Calculated properties

Compound, Space group, System, Theory, Remark, Result
"SiH₃N(CH₃)₂(ads) → SiH₂N(CH₃)₂(ads) + H(ads) on Mo₃Si(110) (Si termination, O precoverage 16.3 nm⁻²)", -, 1.35 nm² cell, harmonic transition-state theory on optB88-vdW//rev-vdW-DF2, "the same calculation in rev-vdW-DF2 missed its lab check on clean surfaces' barriers; the surface itself rearranges; the layer rearranges into a lower form than its reference; it may split as it lands; counts from the reactant's rearranged layer; the top may be too high, as its layer is in a higher form than the reactant's; the search may have missed a lower arrangement of the layer; may include a further rebuilding of the surface; may be too fast, as any rise to the separated fragments isn't counted", log10 of the forward rate constant in s⁻¹ at 200 °C 1.3; log10 of the forward rate constant in s⁻¹ at 300 °C 3.3; log10 of the forward rate constant in s⁻¹ at 400 °C 4.8
gas-phase dissociative electron attachment e⁻ + Mg(OH)(hfac) → Mg(hfac)⁻ + OH, -, hfac: hexafluoroacetylacetonato, r2SCAN-D4//ωB97X-D3(BJ), not checked against measurements; a ground state's spin is unsure, reaction threshold energy from thermochemistry at 0 K 2.74 eV
gaseous Sn(OtBu)2, -, name: bis(tert-butoxo)tin, G0W0@ωB97X-D3(BJ)//ωB97X-D3(BJ), not checked against measurements, "electron binding energy of occupied level 20, numbered downward from the highest with degenerate levels taken together 22.1 eV; electron binding energy of occupied level 21, numbered downward from the highest with degenerate levels taken together 22.5 eV; electron binding energy of occupied level 22, numbered downward from the highest with degenerate levels taken together 24.5 eV; electron binding energy of occupied level 23, numbered downward from the highest with degenerate levels taken together 29.6 eV"
AlH2(iPr-amd) adsorbed on Al/Cu-terminated η2-CuAl(001) (axes b < c < a), -, "iPr-amd: N,N'-diisopropylacetamidinate", optB88-vdW//rev-vdW-DF2, the same calculation in rev-vdW-DF2 missed its lab check, "energy of adsorption (negative = exothermic) -2.23 eV; formation energy referenced to solid Al and gas-phase CH₄, NH₃ and H₂ 3.71 eV"
Ge₄Se₃S, "P-1, No. 2", "calcium substituting for germanium (Ca_Ge), an ordered alloy, on the 2i site with 1 S + 2 Se neighbours at a mean 2.53 Å", r2SCAN+rVV10 with HSE06 band edges, -, single stable charge state of the dopant 0.00 e
C-type (bixbyite) Y₂O₃(111) without adsorbates, -, "O atom (in C5HF6O2; bonded to C, and to 2 Y of the surface) of reacted hexafluoroacetylacetone (enol) (split into C5HF6O2 (on Y) and H (on O)), coverage 0.52 per nm²", PBEsol ΔSCF on r2SCAN+rVV10 geometries, "its lab check passed, but had no case like this; other products may be lower; less sure, as electrons probably drifted into a level that the hole pulls down", "O 1s core ionization energy (relative to the vacuum level of the surface with no adsorbate, calibrated using one experimental peak) 537.38 eV; XPS chemical shift of O 1s from the substrate component 3.34 eV"
non-crystalline In–Ga–Zn oxide with [In]:[Ga]:[Zn] = 2:3:1, -, "O atom (bonded to 1 In and 2 Ga; 3.83 Å from the defect) (the lower in coupling of 2 such) at interstitial H (charge +1; as a hydroxyl; nearest metals Ga at 2.5 Å, In at 2.6 Å, In at 2.6 Å, In at 2.8 Å and Zn at 3.2 Å)", HSE06 on r2SCAN geometries, such values missed their lab check; a learned potential made the glass; includes a lasting rearrangement of the glass, ¹⁷O C_Q 4.78 MHz
(2×1)-reconstructed Ge(100) surface with each dimer atom capped by a single F, -, "etch step (*Ge)GeF3 + H2O(g) → *GeH + GeF3(OH)(g) (H2O breaking the last Ge-Ge back bond; once the site has reacted with 2 F2), 1.28 nm² cell", r2SCAN+rVV10, other bonds change too; the saddle covers only a later part of the step, change Δp in the outward component of the cell's electric dipole moment from the starting surface to the activated complex 0.61 e Å; Hirshfeld charge of the reacting O in the TS -0.17 e; Hirshfeld charge of the reacting H in the TS 0.06 e
clean MgO(100) slab, -, "Si atom (bonded to 2 N and 2 C) of intact adsorbed SiMe2(NMe2)2, coverage 0.71 per nm²", PBEsol ΔSCF on r2SCAN+rVV10 geometries, not checked against measurements, Si 2p3/2 CLS w.r.t. Si coordinated to 2 N and 2 C in the free Me2Si(NMe2)2 molecule 0.27 eV
"CoCp(CO)2 adsorbed on Si(110), with one H on each top Si atom", -, "coverage 0.80 per nm², intact", RPBE-D3//r2SCAN+rVV10, not checked against measurements, "adsorption energy, defined as E(adsorbate/surface) − E(surface) − E(free adsorbate) -0.41 eV"
amorphous oxide of Ga and Zn in the atomic ratio 2:1, -, "O atom (bonded to 3 Ga; 2.86 Å from the defect) at an O vacancy with one H 2.6 Å away (charge -1; as H on metal; the missing O was bonded to 3 Ga; the metals nearest to the vacant site are Ga at 1.4 Å, Ga at 1.6 Å, Ga at 2.2 Å, Ga at 3.4 Å and Zn at 3.4 Å)", r²SCAN, "not checked against measurements; a learned potential made the glass; metals trap two of the electrons; without the cell's charged background, about 0.2 eV higher per unit of positive charge; with the core hole its sign may differ", initial-state O 1s binding energy relative to the average for oxygen in the defect-free film -0.21 eV; initial-state oxygen 1s core-electron binding energy minus that of the same atom without the defect -0.11 eV
vacant Si site near the interface between a SiO₂ overlayer and Si₀.₇₅Ge₀.₂₅(001) constrained to the in-plane lattice of Si, -, "0.9 Å into the Si0.75Ge0.25 from interface 1, at a site bonded to 2 O + 2 Si, Fermi level at the VBM of Si0.75Ge0.25, against Si", HSE06, one site in one model; the defect moves or rebonds away from this site; includes a wider rearrangement of the stack; not checked against measurements, ΔH_f (q = -1) 2.25 eV
distorted form of the adsorbate-free c-TaN(100) surface, -, "surface Ta atom (bonded to 5 N, and to N of the adsorbate; 0.6 Å below the adsorbate-free surface's top heavy atom) beside intact adsorbed pyrrole, coverage 0.65 per nm²", PBEsol ΔSCF on r2SCAN+rVV10 geometries, "its lab check passed, but had no case like this; the thin slab distorts; the surface is metastable, as it has a lower form; the slab is probably too thin, so it may be 0.4 eV off; its calibration, in a metal, may not carry over", Ta 4f7/2 core-level binding energy relative to E_F (calibrated against one experimental peak) 23.69 eV
amorphous InGaZnO4 of low density (5.53 g/cm³), -, "O atom (neighbours Zn at 1.94 Å (which has 4 O), Zn at 1.97 Å (2 O), Ga at 1.97 Å (4 O), In at 2.15 Å (5 O); 3.28 Å from the defect) at an O vacancy holding one H (charge 0; as H on metal; the missing O was bonded to 1 In and 2 Zn; nearest metals Zn at 1.5 Å, Zn at 2.2 Å, In at 2.3 Å, Ga at 3.0 Å and Zn at 3.4 Å)", r²SCAN, not checked against measurements; a learned potential made the glass; it may ionize in a larger cell; this form is never the stable one in HSE06, one-third of the trace of the ¹⁷O hyperfine tensor -32.9 MHz; ¹⁷O HFC tensor principal value of least magnitude -26.0 MHz; ¹⁷O hyperfine principal value (intermediate in magnitude) -26.2 MHz; ¹⁷O hyperfine principal value (largest in magnitude) -46.6 MHz
GaAs, -, "silicon-beryllium pair (Si_Ga–Be_Ga), charge 0, Cs symmetry, atom: the defect's Si, with 4 As as neighbours", r²SCAN, -, Einstein wavenumber ν̃_E in the stiffest direction with the remaining atoms held fixed 343 cm⁻¹; second-highest vibrational wavenumber from the single-atom partial Hessian (all other atoms frozen) 339 cm⁻¹; lowest vibrational wavenumber from the single-atom partial Hessian (all other atoms frozen) 336 cm⁻¹
nitrogen-vacancy–hydrogen complex near the interface of Si₃N₄-capped polar GaN, -, "6.0 Å into the GaN from interface 2, the N face, (000-1), of GaN against Si3N4", r²SCAN, one site in one model; one charge is only metastable; the same calculation in HSE06 missed its lab check, energy of the 0/-1 transition level relative to the valence-band edge of GaN 3.04 eV
orthorhombic Hf0.5Zr0.5O2 between TiN(111) electrodes with 5.6 more O per nm², -, added N atom (bonded to 2 Hf at 2.01 to 2.08 Å and 2 Zr at 2.07 to 2.40 Å; 4.0 Å into the orthorhombic Hf0.5Zr0.5O2 from the electrode's outer plane that the polarization points towards) at N on O's site (4.0 Å into the orthorhombic Hf0.5Zr0.5O2 from the electrode's outer plane that the polarization points towards) in a stack, r2SCAN ΔSCF, atoms' shifts narrowly missed their lab check; one small model of the interface; the oxide has a head-to-head domain wall, Fermi-level-referenced N 1s binding energy (calibrated with one measured line) 396.73 eV; N 1s core-level shift relative to the mean binding energy inside the defect-free electrode -0.24 eV
ZnSe, -, "selenium antisite on the zinc site (Se_Zn), net spin 1 μB at charge +1 and 0 μB at charge 0", HISS, such values missed their lab check, photoluminescence linewidth at 0 K for recombination of a conduction-band electron with the defect in charge state +1 0.25 eV; luminescence band width at 0 K for capture of a hole by the defect with charge 0 0.15 eV
splitting of Co(CH₂CCH₂)(CO)* into co-products Co(CO)* and CH₂CCH₂* on the (0001) face of cobalt, -, -, harmonic transition-state theory on r2SCAN+rVV10//rev-vdW-DF2, the same calculation in rev-vdW-DF2 missed its lab check on barriers; the saddle has no imaginary mode on a rigid slab; its magnetic state may differ from rev-vdW-DF2's, log10 of the forward rate constant in s⁻¹ at 200 °C 7.0; log10 of the forward rate constant in s⁻¹ at 300 °C 8.3; log10 of the forward rate constant in s⁻¹ at 400 °C 9.2
hexafluorobutadiene adsorbed on bare monoclinic HfO2(001), -, "coverage 0.95 per nm², reacted: split into C4F4 (on Hf and O) and 2 × F (on Hf), 2 C-F bonds opened", HSE06-D3//r2SCAN+rVV10, "not checked against measurements; the surface is metastable, as it has a lower form; other products may be lower", "reactive chemisorption energy, gas-phase reference (negative = exothermic) -5.59 eV"
Sn–O bond cleavage in Sn(OH)₂F-OSn(OH)₃ (a cluster model of SnO₂) by H₃PO₄ in aqueous solution, -, "3 further explicit waters, etchant at 1 mol/L, a path on which the metal first binds the new group", r2SCAN-D4/SMD//B3LYP-D4, "this method missed its lab check; rough, as its top isn't a saddle; the metal has fewer neighbors than in many solids, so may react far more easily than its film; the metal may hold too few waters; ωB97M-V's barriers on metals are below measured ones; forms with a further bridge, which can be much lower, were left out", Gibbs free energy of activation ΔG‡ at 25 °C for the greatest climb from the reactants or any previously reached minimum 61.3 kJ mol⁻¹; per-bond log10 TST rate (rate in s⁻¹) for 1 M etchant at T = 25 °C 2.1
amorphous In-Zn oxide (In:Zn = 1:5), -, "Zn atom (bonded to 4 O; 3.83 Å from the defect) at an O vacancy (charge +2; the missing O was bonded to 2 In and 2 Zn; nearest metals Zn at 2.0 Å, In at 2.4 Å, Zn at 2.6 Å, In at 2.9 Å and Zn at 3.3 Å)", r²SCAN, "not checked against measurements; a learned potential made the glass; without the cell's charged background, about 0.2 eV higher per unit of positive charge; with the core hole its sign may differ", initial-state Zn 1s binding energy relative to the average for zinc in the defect-free film 0.26 eV; initial-state zinc 1s core-electron binding energy minus that of the same atom without the defect 0.49 eV
amorphous In2O3, -, "O atom (bonded to 4 In; 2.72 Å from the defect) at interstitial H (charge -1; as a hydroxyl; nearest metals In at 2.4 Å, In at 2.6 Å, In at 2.6 Å, In at 2.9 Å and In at 2.9 Å)", LAK on r2SCAN geometries, "such values missed their lab check; a learned potential made the glass; it may ionize in a larger cell; metals trap two of the electrons, and in HSE06 such forms are almost never as stable as charge +1; includes a lasting rearrangement of the glass", ¹⁷O C_Q 2.58 MHz
"aqueous Si(OSiH₃)(OH)₂-OSiH₃ + F⁻ reaction (Si–O cleavage, SiO₂ cluster model)", -, "4 further explicit waters, etchant at 1 mol/L, associative path", LC-ωPBE-D3(BJ)/SMD//B3LYP-D4, this method missed its lab check; the change with temperature is unreliable, per-bond log10 TST rate (rate in s⁻¹) for 1 M etchant at T = 80 °C 0.8
HfZrO₄, "Pc, No. 7", "magnesium-carbon pair (Mg_Hf–C_O), polar orthorhombic phase, Hf and Zr in alternate (001) planes, charge +1, spin 1/2, on the O site with 2 Hf and 1 Zr at a mean 2.11 Å, about C1 symmetry, nucleus: Mg with 6 O at 1.95 to 2.31 Å and 1 C at 2.23 Å, part of the defect, 2.23 Å from the atom with the most spin", r2SCAN on HSE06 geometries, this charge is never the stable one, e²qQ/h for ²⁵Mg -8.87 MHz; net unpaired spin inside the atomic Voronoi polyhedron 0.018 electrons
clean (110) surface of molybdenum, -, "band of the rock of CH3 bonded to N (mixed with the wag of CH2 bonded to two Mo and N; 2 modes per cell) at the reacting site after the step NMe2* → MeN=CH2* + H* (earlier: NMe2 is adsorbed alone), 1.1 nm² cell", r2SCAN+rVV10, not checked against measurements; the product may have lower forms, IR intensity per cell with the field normal to the surface 1.0 km/mol
non-crystalline In–Ga–Zn oxide with [In]:[Ga]:[Zn] = 3:2:1, -, "O atom (bonded to 1 In and 1 Ga; to 2 In and 1 Ga without the defect; 2.73 Å from the defect) at an O vacancy holding one H (charge +1; as H on metal; the missing O was bonded to 2 In and 2 Ga; nearest metals Ga at 1.8 Å, Ga at 2.1 Å, In at 2.5 Å, In at 2.6 Å and In at 3.6 Å)", r²SCAN, "not checked against measurements; a learned potential made the glass; without the cell's charged background, about 0.2 eV higher per unit of positive charge; with the core hole its sign may differ", initial-state O 1s binding energy relative to the average for oxygen in the defect-free film -0.20 eV; initial-state oxygen 1s core-electron binding energy minus that of the same atom without the defect -0.24 eV
wurtzite-phase Ga₀.₆₇Sc₀.₃₃N (0001) layer between two grounded Zr (0001) contacts, -, "8 cation planes thick, ordered alloy with zigzag chains of the rarer cation, hcp Zr strained to fit the film, single domain", r2SCAN+rVV10, not checked against measurements, average out-of-plane polar displacement of cations relative to anions in the bulk 0.58 Å
zinc-blende BN, -, "titanium substituting for boron (Ti_B), charge 0, spin 1/2, about D2d symmetry, nucleus: B with 4 N at 1.52 to 1.58 Å, 2.62 Å from the atom with the most spin, mean of 8 alike", HSE06, -, ¹¹B quadrupolar coupling constant C_Q 0.40 MHz; EFG asymmetry (V_xx − V_yy)/V_zz 0.34; net unpaired spin inside the atomic Voronoi polyhedron 0.008 electrons; integrated s spin density inside the atomic PAW sphere 0.002 electrons; net p-electron spin within the atom's projector augmented-wave sphere 0.004 electrons
additional Be atom in F-doped silica glass (SiOF) with 7% F, -, "charge 0, mean over cells' lowest sites", HSE06 on r2SCAN geometries, not checked against measurements; the glass is a bond-switching model, dissolution energy with respect to a free Be atom -2.98 eV
rutile TiO₂, "P4₂/mnm, No. 136", "osmium substituting for titanium (Os_Ti), net spin 2 μB at charge 0 and 1 μB at charge -1", r²SCAN, depends on the cell's size; this method missed its lab check, charge-state transition level (0/-) referenced to the VBM 1.98 eV; charge-state transition level (0/-) under the CBM 0.24 eV
OH-terminated α-cristobalite SiO₂(101) with 4.9 OH nm⁻² as single silanols, -, "reaction O-H* + GeCl4 + H2O → O-GeCl3* + HCl + H2O (first ligand exchange), 1.63 nm² cell", RPBE//r2SCAN+rVV10, r2SCAN+rVV10 missed its lab check on barriers; a higher saddle may lie on the way; a lower path may exist, "energy barrier relative to the adsorbed reactants 1.08 eV; ΔE‡ relative to separated reactants 0.98 eV; reverse barrier from an intermediate 0.50 eV; overall activation energy (maximum energy increase from any state to any later state, including desorption) 1.08 eV"